First-principles data

## Al$_6$P$_5$As (P3m1)
PBEsol results
calculated band gap: 1.16 eV

## ZnPbF$_6$ (R-3)
HSE06 results
calculated band gap: 4.09 eV

## BeCa$_2$O$_3$ (Imm2)
mBEEF results
formation energy: -2.79 eV/atom

## Zn$_3$CdIn$_2$P$_2$N$_8$ (P1)
WC results
remark: doubtful: it includes the strain energy of another functional's geometry
energy of mixing from Zn2InPN4 and Cd2InPN4 in the Pmn21 structure: 12.63 meV/atom

## Pb$_3$GeSi$_6$ (R3m), on the lattice of Sn3GeSi6
PBEsol results
remark: without LO-TO splitting
highest zone-center phonon: 468 cm-1

## BaPt4Au (P-6m2)
PET-OMat-S (machine-learned potential) results
formation energy: -0.50 eV/atom

## RbKF2 (R-3m)
HSE06+BSE results
binding energy of the lowest direct exciton: 1.542 eV
energy of the lowest bright exciton: 6.280 eV
refractive index at 589 nm with excitons: 1.498

## TaRh (P4/mmm)
SG4 results
density of states within about 0.2 eV of the Fermi level: 0.742 states/eV per atom
mean Fermi velocity: 6.249 10⁵ m/s
Drude plasma energy (mean over directions): 7.459 eV
Drude plasma energy (in the basal plane): 7.388 eV
Drude plasma energy (along c): 7.598 eV
resistivity times mean free path, ρλ (mean over directions): 6.182 10⁻¹⁶ Ω m²

## Mg$_2$Zn$_3$CdSe$_6$ (P1)
PBEsol results
formation energy: -0.82 eV/atom

## PbCrF$_6$ (R-3)
MGGAC results
density of states within about 0.2 eV of the Fermi level: 0.493 states/eV per atom
spin polarisation near the Fermi level: 100 %
largest spin moment on one atom: 2.132 μB

## stannite Ag$_2$CoSnS$_4$, +1.6% biaxial strain in the (100) plane
HISS results
calculated band gap: 2.15 eV

## NiPtAl4 (P4/mmm)
BEEF-vdW results
volume: 16.5 Å³/atom

## Sr$_3$PBr$_3$ (Pm-3m)
PBEsol results
electron effective mass: 0.38 m_e

## YPtAuAg (I-4m2)
PET-OMat-S (machine-learned potential) results
volume: 19.1 Å³/atom

## KHS (P2$_1$/m), -1.2% biaxial strain in the (001) plane
LDA results
remark: doubtful: it relaxed to a cell whose proportions differ from the given one's by over 8%
volume: 20.2 Å³/atom

## Ti$_3$Sn (Pm-3m), -0.8% biaxial strain in the (001) plane
BEEF-vdW results
remark: without LO-TO splitting
highest zone-center phonon: 245 cm-1